First-principles data

orthorhombic YbCl2 (Pnnm), temperature: 300
functional: Boltzmann equation in PET-OMat, on a structure that the potential relaxed and DFT didn't
off-diagonal fraction κOD/κL at room temperature (phonon Boltzmann transport, MLFF): 8 %
Γ_4ph/Γ_total of heat-carrying modes (300 K, BTE, ML potential): 20 %
mean free path above which phonons carry half of the heat at room temperature (Boltzmann transport, machine-learned potential): 9.5 nm

orthorhombic IrSbSe (Pmn21), temperature: 300
functional: Boltzmann equation in PET-MAD, on a structure that the potential relaxed and DFT didn't
off-diagonal fraction κOD/κL at room temperature (phonon Boltzmann transport, MLFF): 0.0 %
Γ_4ph/Γ_total of heat-carrying modes (300 K, BTE, ML potential): 2 %
mean free path above which phonons carry half of the heat at room temperature (Boltzmann transport, machine-learned potential): 112.2 nm

monoclinic KGaSe2 (C2/c), temperature: 300
functional: Boltzmann equation in PET-OMAD, on a structure that the potential relaxed and DFT didn't
off-diagonal fraction κOD/κL at room temperature (phonon Boltzmann transport, MLFF): 15 %
Γ_4ph/Γ_total of heat-carrying modes (300 K, BTE, ML potential): 18 %
mean free path above which phonons carry half of the heat at room temperature (Boltzmann transport, machine-learned potential): 4.5 nm

orthorhombic Rb2SnAs2 (Ibam), temperature: 300
functional: Boltzmann equation in PET-OMAD, on a structure that the potential relaxed and DFT didn't
off-diagonal fraction κOD/κL at room temperature (phonon Boltzmann transport, MLFF): 18 %
Γ_4ph/Γ_total of heat-carrying modes (300 K, BTE, ML potential): 20 %
mean free path above which phonons carry half of the heat at room temperature (Boltzmann transport, machine-learned potential): 4.7 nm

cubic K2Pb2O3 (I213), temperature: 300
functional: Boltzmann equation in PET-MAD, on a structure that the potential relaxed and DFT didn't
off-diagonal fraction κOD/κL at room temperature (phonon Boltzmann transport, MLFF): 27 %
Γ_4ph/Γ_total of heat-carrying modes (300 K, BTE, ML potential): 16 %
mean free path above which phonons carry half of the heat at room temperature (Boltzmann transport, machine-learned potential): 15.6 nm

tetragonal BePdS2 (P42/mmc), temperature: 300
functional: Boltzmann equation in PET-MAD, on a structure that the potential relaxed and DFT didn't
off-diagonal fraction κOD/κL at room temperature (phonon Boltzmann transport, MLFF): 0.0 %
Γ_4ph/Γ_total of heat-carrying modes (300 K, BTE, ML potential): 7 %
mean free path above which phonons carry half of the heat at room temperature (Boltzmann transport, machine-learned potential): 117.9 nm

trigonal KLa2PaO6 (P-3m1), temperature: 300
functional: Boltzmann equation in PET-MAD, on a structure that the potential relaxed and DFT didn't
off-diagonal fraction κOD/κL at room temperature (phonon Boltzmann transport, MLFF): 19 %
mean free path above which phonons carry half of the heat at room temperature (Boltzmann transport, machine-learned potential): 7.8 nm

hexagonal NaSnP (P63mc), temperature: 300
functional: Boltzmann equation in PET-MAD, on a structure that the potential relaxed and DFT didn't
off-diagonal fraction κOD/κL at room temperature (phonon Boltzmann transport, MLFF): 1 %
Γ_4ph/Γ_total of heat-carrying modes (300 K, BTE, ML potential): 16 %
mean free path above which phonons carry half of the heat at room temperature (Boltzmann transport, machine-learned potential): 27.2 nm